Computed values

orthorhombic AlAu₅Pd₆ in Immm, V(Pd) (q = 0) center (next to 2 Al, 6 Au and 5 Pd), 24-atom simulation cell by r2SCAN → mean radial displacement of the defect's first coordination shell (positive outward) -0.039 Å, displacement d_max of the most displaced host atom 0.203 Å
orthorhombic AuCoNa₂O₄ in Amm2 by HISS (remark: not the ground state) → calculated largest E_g near the Fermi energy 3.891 eV, calculated energy of the lowest unoccupied state relative to the highest occupied state 3.891 eV, largest local magnetic moment (spin contribution) 1.776 Bohr magnetons
trigonal Mo₂N₄RuTi in P3̄m1, (112̄0) facet, 4.3 Å thick film by HSE06 (remark: doubtful: it includes the strain energy of another functional's geometry) → surface energy per unit area 2.33 J/m^2
orthorhombic As₅B₄Ga in Imm2 by PBEsol (remark: doubtful: the gap is so narrow that the bands may be inverted) → directional harmonic mean hole mass ⟨1/m_h*⟩⁻¹ 0.268 m0
orthorhombic Rh₈Sb₂Zr in Immm, (001) facet, 6.1 Å thick film by HSEsol (remark: doubtful: it includes the strain energy of another functional's geometry) → surface energy per unit area 2.14 J/m^2
monoclinic GeSc₅Te₅ in C2/m, (100) facet, 12.1 Å thick film by HISS → calculated E_gap 0.00 eV
orthorhombic O₃VZn in Pnma, (100) facet, 7.7 Å thick film by r2SCAN+D3(BJ) → vacuum work function 4.79 eV
trigonal dititanium carbide (Ti₂C) in P3̄m1, (112̄0) facet, 9.1 Å thick film by PBEsol → surface energy per unit area 2.87 J/m^2